Within r2SCAN-D4//ωB97X-D3(BJ), gaseous Hf(OMe)4(NMe3) (name: tetramethoxo(trimethylamine)hafnium) (remark: not checked against measurements) is found to have a vertical ionization potential of 8.17 eV and an adiabatic ionization energy (cation is a weakly bound complex of fragments) of 7.45 eV. gaseous GeMe3(NiPr2) (name: (diisopropylamino)trimethylgermane) was studied in r2SCAN-D4//ωB97X-D3(BJ) (remark: not checked against measurements), where its vertical ionization potential equals 7.04 eV and its adiabatic ionization energy equals 6.67 eV.